Calculated properties

Within DFT (r2SCAN), triclinic Zr8OsRu [P-1, triclinic] is found to have a length of lattice vector a of 5.840 angstrom, a b-axis length of 5.840 angstrom, a lattice parameter c of 6.622 angstrom, a D_calc of 8.165 g/cm³, a mean nearest-neighbor separation of 2.824 angstrom and a shortest Os nearest-neighbour distance of 2.821 angstrom. hexagonal TlSb2 [P6/mmm, hexagonal] was studied in MACE-MPA-0 (machine-learned potential), where its lowest q = 0 optical phonon frequency ν_opt (minus sign if imaginary) equals 22.74 cm⁻¹. rhombohedral MgMn2HfO6 [R3, rhombohedral] was studied in DFT (r2SCAN), where its hole conductivity effective mass (directional harmonic mean) equals 0.723 m0 and its maximum local spin moment equals 4.266 μB. Lu3In3Se2S4 [P1] was studied in SOGGA, where its mean atomic volume equals 24 Å^3/atom.